{"compound": "Ag3NbSe2Te2", "space_group": "Cmm2", "method": "PBEsol", "static dielectric constant": 8}
{"compound": "Mg2STe", "space_group": "P3m1", "method": "PBEsol", "remark": "without LO-TO splitting", "highest zone-center phonon frequency [cm-1]": 344}
{"compound": "SnNi", "space_group": "P63/mmc, No. 194", "system": "uniaxial ε_[0001] = +1.5%, ε_⊥ = 0", "method": "WC", "density of states within about 0.2 eV of the Fermi level [states/eV per atom]": 0.535, "mean Fermi velocity [10⁵ m/s]": 6.809}
{"compound": "ZnAuNiY", "space_group": "R3m, No. 160", "system": "biaxial ε_∥ = +2.25%, (0001) plane", "method": "r²SCAN", "volume [Å³/atom]": 19}
{"compound": "Hf2BTe", "space_group": "R-3m, No. 166", "method": "SOGGA", "formation energy [eV/atom]": -0.8}
{"compound": "IrZrP", "space_group": "F-43m, No. 216", "method": "LDA", "remark": "doubtful", "hole mass (harmonic mean over directions) [m_e]": 0.650}
{"compound": "AlMg3Ba2", "space_group": "R-3m, No. 166", "method": "HSE06", "formation energy [eV/atom]": -0.1}
{"compound": "YNi2Ga", "space_group": "P63/mmc", "method": "SevenNet-0 (machine-learned potential)", "bulk modulus [GPa]": 89}
{"compound": "HfCu2BaS4", "space_group": "I222, No. 23", "system": "uniaxial strain ∥ [100]: +2.4%", "method": "WC", "theoretical smallest direct gap [eV]": 1.467}
{"compound": "Y2O2Se", "space_group": "P-3m1", "method": "PET-MAD-S 1.6 (machine-learned potential)", "volume [Å³/atom]": 17}
{"compound": "AlInP2", "space_group": "P3m1, No. 156", "system": "biaxial ε_∥ = -1.5%, (0001) plane", "method": "N12", "volume [Å³/atom]": 22}
{"compound": "AlGaAg2Se4", "space_group": "I-42m, No. 121", "method": "HSE06", "volume [Å³/atom]": 25}
{"compound": "magnesium metaphosphate", "space_group": "C2/m, No. 12", "method": "SevenNet-l3i5 (machine-learned potential)", "remark": "without LO-TO splitting", "highest zone-center phonon frequency [cm-1]": 1228}
{"compound": "Sn4SSeTe2", "space_group": "R-3m, No. 166", "method": "PET-MAD-S 1.6 (machine-learned potential)", "elastic constant C44 [GPa]": 35.94, "Poisson's ratio (Hill average)": 0.269, "longitudinal speed of sound in a polycrystal [km/s]": 3.550, "transverse speed of sound in a polycrystal [km/s]": 1.997, "elastic Debye temperature [K]": 214.9}
{"compound": "RbKNaRhH6", "space_group": "P3m1", "method": "PBEsol", "volume [Å³/atom]": 17}
{"compound": "Ag2S3", "space_group": "Fdd2, No. 43", "method": "HSE06", "remark": "doubtful: it includes the strain energy of another functional's geometry", "formation energy [eV/atom]": 0.4}
{"compound": "AlInSe3", "space_group": "R32, No. 155", "system": "lattice parameters set to InAlS3 values", "method": "r²SCAN", "mean distance to the nearest neighbour [Å]": 2.459, "mean distance from the Se site to its 4 nearest neighbours [Å]": 2.533}
{"compound": "rock-salt ZnO", "space_group": "Fm-3m", "system": "-0.5% uniaxial strain along [001]", "method": "PET-OMat-S (machine-learned potential)", "energy relative to the unstrained cell [meV/atom]": 0.093, "uniaxial stress, positive in tension [GPa]": -0.540}
{"compound": "BaSrBi2O2Te3", "space_group": "Cm", "method": "PBEsol", "lowest optical phonon at the zone centre (negative if imaginary) [cm⁻¹]": 43.93}
{"compound": "GaCaH5", "space_group": "P21, No. 4", "method": "PBEsol", "volume [Å³/atom]": 10}
{"compound": "BaNiO3", "space_group": "P63mc", "system": "+2.4% uniaxial strain along [1-100], other dimensions held", "method": "HSE06", "remark": "doubtful: the cells may differ in a second way, such as a distortion that only some of them made, so their differences needn't come from the stated change", "theoretical smallest direct gap [eV]": 3.164}
{"compound": "MgNaAsO4", "space_group": "I-4, No. 82", "method": "r²SCAN", "lattice constant a [Å]": 5.240, "lattice constant c [Å]": 7.698, "density [g/cm³]": 2.926, "mean distance to the nearest neighbour [Å]": 1.825}
{"compound": "Si4Se7S", "space_group": "P3m1", "method": "PET-OMat-S+D3(BJ) (machine-learned potential)", "shear modulus (Hill average) [GPa]": 24.23, "Young's modulus (Hill average) [GPa]": 62.42, "highest zone-centre vibration of the computed cell [cm⁻¹]": 472.7, "energy of mixing from SiS2 and SiSe2 in the P-3m1 structure [meV/atom]": 7.240, "Poisson's ratio (Hill average)": 0.288}
{"compound": "magnesium gallium selenide", "space_group": "P-42m, No. 111", "method": "PBEsol+D3", "formation energy [eV/atom]": -0.8}
{"compound": "CaLaPdZn2", "space_group": "Imm2", "method": "r²SCAN", "theoretical band gap [eV]": 0.0}
{"compound": "Al2Mo3Ti2Ta", "space_group": "C2, No. 5", "method": "HSE06", "theoretical band gap [eV]": 0.0}
{"compound": "SnAgF3", "space_group": "P1, No. 1", "method": "PBEsol", "mean electron effective mass [m_e]": 0.41}
{"compound": "PtSbSe", "space_group": "Pmn21, No. 31", "method": "rev-vdW-DF2", "remark": "doubtful: it includes the strain energy of another functional's geometry", "formation energy [eV/atom]": -0.4}
{"compound": "CaSrNBr", "space_group": "P63mc, No. 186", "system": "lattice parameters set to SrCaNI values", "method": "GW (G0W0 from HSE06)", "theoretical band gap [eV]": 3.2}
{"compound": "Zr3HfP4", "space_group": "Pm-3m, No. 221", "method": "PBEsol", "bulk modulus [GPa]": 149}
{"compound": "TaSi5C6", "space_group": "P3m1, No. 156", "method": "r²SCAN", "density [g/cm³]": 4.958, "mean distance to the nearest neighbour [Å]": 1.908, "lattice constant a [Å]": 3.120, "lattice constant c [Å]": 15.63, "mean distance from the Ta site to its 4 nearest neighbours [Å]": 2.065}
{"compound": "beta-MoB", "space_group": "Cmcm", "system": "+2.4% biaxial strain in the (100) plane", "method": "r²SCAN", "remark": "without LO-TO splitting", "highest zone-center phonon frequency [cm-1]": 639}